DFT results

BEEF-vdW on rescaled rev-vdW-DF2 geometries predicts that a single fluorine solute atom on a substitutional site 4.4 Å below the (110) surface of tungsten (F moves off-site on relaxation) (remark: the same calculation in rev-vdW-DF2 missed its lab check on pure metals) has a substitution energy ΔE_sub (F source: HF gas minus 0.5 H₂, W sink: solid W) of 4.89 eV.
RPBE on rescaled rev-vdW-DF2 geometries predicts that Hf in place of one Si atom in the top plane of the Co/Si-terminated CoSi(100) surface (remark: the same calculation in rev-vdW-DF2 missed its lab check on pure metals; the clean slab may be magnetic) has a substitution energy E_sub (Hf on the Si site, elemental solid reference states) of 0.23 eV.
r2SCAN+rVV10 on rescaled rev-vdW-DF2 geometries predicts that the Ga_Mo defect 3.1 Å beneath the Si-terminated surface of tetragonal MoSi₂(112) (remark: the same calculation in rev-vdW-DF2 missed its lab check on pure metals) has an energy change on replacing one molybdenum atom with gallium drawn from gaseous GaH₃ less 3/2 H₂, the removed atom going to solid molybdenum of 2.00 eV and a segregation energy E_seg with respect to the same type of site at a depth of 5.0 Å (negative if this site is favoured) of -0.54 eV.
r2SCAN+rVV10 on rescaled rev-vdW-DF2 geometries predicts that As in place of one Si atom in the top plane of the Si-terminated MnP-type RhSi(011) surface (axes b < a < c) (remark: the same calculation in rev-vdW-DF2 missed its lab check on pure metals) has an energy change on replacing one silicon atom with arsenic drawn from gaseous AsH₃ less 3/2 H₂, the removed atom going to solid silicon of -0.69 eV and a segregation energy E_seg with respect to the same type of site at a depth of 4.2 Å (negative if this site is favoured) of -0.76 eV.
RPBE on rescaled rev-vdW-DF2 geometries gives one Ru atom filling a single Si vacancy in the top atomic layer of the Si-terminated (110) facet of Mo₃Si (remark: the same calculation in rev-vdW-DF2 missed its lab check on pure metals) a substitution energy E_sub (Ru on the Si site, elemental solid reference states) of 2.19 eV and a segregation energy E_seg with respect to the same type of site at a depth of 3.2 Å (negative if this site is favoured) of 0.50 eV.
RPBE on rescaled rev-vdW-DF2 geometries predicts that substitutional Ge at a top-layer Si site of Ni/Si-terminated NiSi(111) (lattice parameters b < a < c) (remark: the same calculation in rev-vdW-DF2 missed its lab check on pure metals) has a substitution energy E_sub (Ge on the Si site, elemental solid reference states) of -0.14 eV and a segregation energy E_seg with respect to the same type of site at a depth of 4.9 Å (negative if this site is favoured) of -0.63 eV.
rev-vdW-DF2 gives Ti in place of one Si atom 4.6 Å below the Si-terminated NiSi2(111) surface (remark: this method missed its lab check on pure metals) a substitution energy E_sub (Ti on the Si site, elemental solid reference states) of -0.57 eV.
rev-vdW-DF2 gives Ge substituting for one Al atom in the top layer of Al/Ru-terminated RuAl(110) (remark: this method missed its lab check on pure metals) a substitution energy E_sub (Ge on the Al site, elemental solid reference states) of -0.04 eV and a segregation energy E_seg with respect to the same type of site at a depth of 4.2 Å (negative if this site is favoured) of -0.54 eV.